Computed values

SrCdInBi2 (R-3m), (10-17) surface / r²SCAN / work function φ 3.85 eV
Ir4GaAl2 (I4/mmm), (110) surface / r²SCAN / work function φ 5.08 eV
GaCo3 (P4/mmm, #123), (110)-oriented surface / r²SCAN / work function φ 4.73 eV
Nb4As3 (Cmcm), (010) surface / r²SCAN / work function φ 4.21 eV